Computed values

Crystal, System, Method, Remark, Result
"In-Ga-Zn oxide (amorphous, 2:1:1 metal atomic ratio)", "Ga atom (bonded to 4 O at 1.87 Å), defect-free, melt-quenched sample 7", r2SCAN meta-GGA, such values missed their lab check; a learned potential made the glass, ⁷¹Ga quadrupole coupling C_Q (eQV_zz/h) 14.4 MHz; quadrupole asymmetry parameter η 0.26
gaseous Ru(CO)5, name: pentacarbonylruthenium, ωB97M-V//ωB97X-D3(BJ), -, C 2p AO contribution to the excess-electron MO (optimized anion) 43 %; O 2p AO contribution to the excess-electron MO (optimized anion) 23 %; Ru 4d AO contribution to the excess-electron MO (optimized anion) 17 %; C 2s AO contribution to the excess-electron MO (optimized anion) 12 %; excess-electron MO fraction outside the free atoms' occupied AO shells (optimized anion) 5 %; rms radius of the added electron's orbital at the anion equilibrium geometry 1.9 Å
Ti-doped wurtzite GaN with Ti on 18.8% of cation sites and charge-compensating vacancies on 6.25% of cation sites, "σ = 0, monodomain, single SQS configuration, Ga36Ti9N48", DFT-LDA, not checked against measurements, "piezoelectric constant e33 1.12 C m⁻²; piezoelectric constant e31 -0.34 C m⁻²; piezoelectric constant e15 -0.19 C m⁻²; e31,f -0.72 C m⁻²"
the aqueous equilibrium [WO2Cl2(H2O)2] ⇌ [WO2Cl2(OH)(H2O)]⁻ + H⁺, -, PBE0-D3(BJ)/SMD//B3LYP-D4 with 12 explicit outer waters, the same calculation in ωB97M-V/SMD missed its lab check; the method's mean absolute error on like measurements is 2.2 log units, pKa (25 °C) -3.1